Simulation summary

Formula	Space group	Theory	Result
K2LiBS3	C2	r2SCAN meta-GGA	nearest neighbours (B–S) 1.81 Å; nearest neighbours (Li–S) 2.35 Å; nearest neighbours (K–S) 3.14 Å
TiNiPtZn	I-4m2	r2SCAN meta-GGA	shear modulus 66.6 GPa; Young's modulus 179 GPa; Poisson ratio 0.35; density 11.3 g/cm³; hydrostatic bulk modulus 194 GPa; universal anisotropy index 2.8
RbNaZrO$_{3}$	C2/c	r2SCAN meta-GGA	energy above hull 26 meV/atom; cohesive energy 5.38 eV/atom; density 4.08 g/cm³
SrIn$_{2}$Sn	P2$_{1}$/m	r2SCAN meta-GGA	nearest neighbours (In–In) 2.84 Å; nearest neighbours (In–Sn) 2.88 Å; nearest neighbours (Sr–In) 3.41 Å
CePtSi	I4$_{1}$md	r2SCAN meta-GGA	electrons per atom (filled shells, Si 3p) 2.9; band centre from the Fermi level (filled shells, Si 3p) -2.84 eV
AgPdO2	Pmmm	r2SCAN meta-GGA	bulk modulus 136 GPa
Sr$_{3}$Si$_{4}$	Immm	r2SCAN meta-GGA	permittivity at 633 nm (ε1) 4.6; permittivity at 633 nm (ε2) 5.5
Sc$_{5}$AsS$_{4}$	Immm	r2SCAN meta-GGA	elastic constant (C11) 178 GPa; elastic constant (C12) 33.8 GPa; elastic constant (C13) 93.7 GPa; elastic constant (C22) 242 GPa; elastic constant (C23) 34.3 GPa; elastic constant (C33) 178 GPa
La2Pd4Sn3	Cmce	r2SCAN meta-GGA	volume 21.8 Å³ per atom
CaY$_{4}$Bi$_{5}$	Immm	r²SCAN+rVV10	states at the Fermi level 0.24 per eV per atom
LaMoO$_{4}$	C2/c	r²SCAN+U	Curie Weiss temperature -7.9 K
CaCd$_{5}$O$_{6}$	C2/m	r2SCAN meta-GGA	distance to the next valence band 0.03 eV
Pt$_{6}$AgZn	P4/mmm	r2SCAN meta-GGA	energy of formation -0.18 eV per atom
Al$_{9}$CrO$_{12}$(BO$_{3}$)$_{2}$	P1	r²SCAN+U	net moment 0.10 μB per atom
BaNi$_{4}$Si$_{12}$	Im$\bar{3}$	r2SCAN meta-GGA	wavelength (dip in reflectance) 710 nm; reflectance (dip in reflectance) 56 %
ZnIn$_{3}$	Pnma	r2SCAN meta-GGA	width of hyperbolic range 0.00 eV; mean interband ε2 from 800 to 2500 nm 86